| Formula | Symmetry | Method | Calculated band gap Eg [eV] |
|---|---|---|---|
| tetragonal LuSb2O4Cl | P4/mmm | DFT-r2SCAN | 1.3 |
| rhombohedral CaWO3 | R-3c | HSE12 | 0.0 |